Simulation summary

According to r2SCAN, Sb-121 Moessbauer spectrometry of rosiaite-type strontium metaantimonate has an isomer shift at Sb nuclei (InSb standard) of 7.99 mm/s, a Sb quadrupole coupling constant of -1.75 mm/s, a main component Vzz of the EFG tensor at Sb of 4.00 ×10²¹ V/m² and a (Vxx − Vyy)/Vzz at the Sb site of 0.00.

At the r2SCAN level, Zr5AlPb3 (P63/mcm) shows an imaginary dielectric function ε2 (interband only) at 0.5 eV of 40, an imaginary dielectric function ε2 (interband only) at 0.75 eV of 36, an imaginary dielectric function ε2 (interband only) at 1 eV of 23, an imaginary dielectric function ε2 (interband only) at 1.25 eV of 18, an imaginary dielectric function ε2 (interband only) at 1.5 eV of 23 and an imaginary dielectric function ε2 (interband only) at 2 eV of 21.